{"compound": "ordered Ga0.5Al0.5Te0.125Se0.875", "space_group": "P3m1, No. 156", "system": "uniaxial [11-20] strain of +1%", "method": "r2SCAN+D3(BJ)", "lattice parameter a [Å]": 3.792, "c [Å]": 32.62, "crystallographic density Dx [g/cm^3]": 4.335, "average nearest-neighbor distance [Å]": 2.463, "distance from gallium to the closest atom in its first coordination shell [Å]": 2.420, "longest center-to-vertex distance in the Ga coordination polyhedron [Å]": 2.591}
{"compound": "B2NP", "space_group": "P3m1, No. 156", "system": "under 4 GPa", "method": "HSE06", "volume [Å³ per atom]": 8.5}
{"compound": "Mg2SnS3", "space_group": "P-3m1, No. 164", "method": "PBEsol", "θD^el [K]": 402.3}
{"compound": "RbI2", "space_group": "I4/mmm", "method": "HSE06", "computed band gap Eg [eV]": 2.70}
{"compound": "RbCaH2F", "space_group": "P4/mmm, No. 123", "method": "r²SCAN", "directionally averaged hole effective mass (harmonic mean) [m0]": 0.910}
{"compound": "PtAg2Cu4", "space_group": "I4/mmm, No. 139", "method": "PBEsol", "bulk modulus [GPa]": 144}
{"compound": "ScAu5Si", "space_group": "P4/mmm", "method": "rev-vdW-DF2", "density of states N(E) averaged over approximately EF ± 0.2 eV [states/eV per atom]": 0.480}
{"compound": "ZrTi2Ag3Zn3In3", "space_group": "Cmm2", "method": "r²SCAN", "E_f [eV per atom]": -0.16}
{"compound": "TiTaRe2Mo4", "space_group": "R-3m, No. 166", "method": "PBEsol", "C33 [GPa]": 434.9, "C44 [GPa]": 143.4, "Poisson's ratio (Voigt–Reuss–Hill average)": 0.298, "polycrystalline P-wave velocity [km s⁻¹]": 5.828, "vt (polycrystal) [km s⁻¹]": 3.125, "θD^el [K]": 418.6}
{"compound": "Mg2Ge2P3N", "space_group": "C2, No. 5", "method": "PBEsol", "E_f [eV per atom]": -0.33}
{"compound": "ordered In0.5Al0.5P0.25As0.75", "space_group": "P-4m2, No. 115", "system": "biaxially strained by +2% in the (110) plane, cell otherwise fixed", "method": "HSE12", "computed band gap Eg [eV]": 1.63}
{"compound": "ordered In0.5Ga0.125Al0.375P", "space_group": "P-4m2, No. 115", "method": "PBEsol", "directionally averaged hole effective mass (harmonic mean) [m0]": 0.231, "shear modulus (VRH average) [GPa]": 38.57, "modulus of elasticity (Hill average) [GPa]": 99.02, "C11 [GPa]": 136.5, "C12 [GPa]": 34.31}
{"compound": "RuPt", "space_group": "P4/mmm, No. 123", "system": "cell parameters taken from CoPt", "method": "PBEsol", "frequency of the lowest Γ-point optical mode (negative values denote imaginary frequencies) [cm-1]": 207.0}
{"compound": "Cu3AgCl4", "space_group": "I-42m, No. 121", "system": "+0.8% biaxial strain parallel to (001)", "method": "HSEsol", "remark": "without LO-TO splitting", "ω_max(Γ) [cm-1]": 244}
{"compound": "InGaAl2Sb4", "space_group": "P-42m", "method": "GW (G0W0@r2SCAN)", "computed band gap Eg [eV]": 0.98}
{"compound": "BaV2PdO8", "space_group": "P-3, No. 147", "system": "-1% biaxial strain parallel to (11-20)", "method": "r²SCAN", "strain energy Es [meV per atom]": 0.920, "average in-plane stress (tensile positive) [GPa]": -1.062}